{"formula": "MnRh2S4", "sg": "Fd-3m, cubic", "xc": "r2SCAN", "mean Mn on-site force constant [N/m]": 110, "mean Rh on-site force constant [N/m]": 274, "mean S on-site force constant [N/m]": 172}